Mg2LaBiO6 (magnesium lanthanum bismuth oxide) in R3, R3 order with 25% unlike pairs by HSE06 → unit-cell edge length a 5.540 Å, cell parameter along the c axis 14.15 Å, mass per unit volume 6.523 g cm⁻³, mean nearest-neighbor separation 2.091 Å
WSn2Se6 (tungsten tin selenide) in P-6m2 by rev-vdW-DF2 → cell volume per atom 24.8 A^3/atom
Pd2Si (palladium silicide) in P-62m, -3% biaxial strain in the (11-20) plane, other dimensions held by HISS → electronic density of states near the Fermi level (within about 0.2 eV) 0.144 states/eV per atom, strain energy 36.96 meV/atom, mean in-plane stress σ_∥ (positive = tensile) -15.50 GPa
SnTiSe4 (tin titanium selenide) in P-42c by SevenNet-l3i5 (machine-learned potential) → E_form -0.61 eV/atom